We ran DFT-HSE06 on CuAgSbO3 (space group Pc) (at 2.5 GPa) and found that its distance from Sb to its farthest first-shell neighbor is 2.059 Å and its volume change is -2.723 %. When Hg2SnGeSb3P (space group P1) (at 4 GPa) is calculated with DFT-PBEsol, the distance from Sb to its farthest first-shell neighbor is 2.941 Å and the volume change is -10.17 %. We ran DFT-r2SCAN on InGa2P2Sb (space group Imm2, #44) ((010)-plane biaxial strain: +1.5%) and found that its distance from Sb to its farthest first-shell neighbor is 2.773 Å and its strain component in the direction normal to (010) is -0.776 %. When Bi3SbSeTe5 (space group Pm) (-0.5% biaxial strain in the (001) plane) is calculated with HSE06+D3, the distance from Sb to its farthest first-shell neighbor is 3.163 Å and the strain component in the direction normal to (001) is 0.551 %. We ran DFT-r2SCAN on Sc4SbS2 (space group Cmcm) and found that its distance from Sb to its farthest first-shell neighbor is 2.969 Å. We ran DFT-HSE06 on In3Al2PSb4 (space group C2, #5) ((001)-plane biaxial strain: +1.5%) and found that its distance from Sb to its farthest first-shell neighbor is 2.853 Å and its strain component in the direction normal to (001) is -1.185 %. When SbAs3Se6 (space group P2_1/m, #11) (-0.8% [100] uniaxial strain) is calculated with HSE06+D3, the distance from Sb to its farthest first-shell neighbor is 2.662 Å and the mean transverse strain ε_trans is 0.287 %. When KNi2Sb2P2 (space group Immm, #71) is calculated with DFT-r2SCAN, the distance from Sb to its farthest first-shell neighbor is 2.598 Å. We ran DFT-r2SCAN on Ga4Al4AsPSb6 (space group Cm, #8) (pressure: 6 GPa) and found that its distance from Sb to its farthest first-shell neighbor is 2.600 Å and its volume change is -8.234 %. When Cu3Pd3In2SnSb (space group Pm, #6) ((001)-plane biaxial strain: +0.5%) is calculated with DFT-r2SCAN, the distance from Sb to its farthest first-shell neighbor is 2.960 Å and the strain component in the direction normal to (001) is -0.465 %. When Ti4Ru6Bi2SbAs (space group Cm) (-1% biaxial strain in the (001) plane) is calculated with DFT-r2SCAN, the distance from Sb to its farthest first-shell neighbor is 3.113 Å and the strain component in the direction normal to (001) is 0.909 %. We ran DFT-r2SCAN on In5SnSb2AsTe (space group P1, #1) and found that its distance from Sb to its farthest first-shell neighbor is 2.860 Å. When Sb2S7 (space group P-1, #2) is calculated with r2SCAN+D3(BJ), the distance from Sb to its farthest first-shell neighbor is 2.591 Å. When La4PSbAs2 (space group Cmmm, #65) ((001)-plane biaxial strain: -2.25%) is calculated with DFT-r2SCAN, the distance from Sb to its farthest first-shell neighbor is 3.194 Å and the strain component in the direction normal to (001) is 1.636 %. We ran DFT-HSE06 on BaLaNiSbO6 (space group Cm, #8) (pressure: 4 GPa) and found that its distance from Sb to its farthest first-shell neighbor is 1.988 Å and its volume change is -2.534 %. We ran DFT-PBEsol on In2BiSb (space group P21/m) (+0.75% biaxial strain in the (100) plane) and found that its distance from Sb to its farthest first-shell neighbor is 3.041 Å and its strain component in the direction normal to (100) is -1.216 %.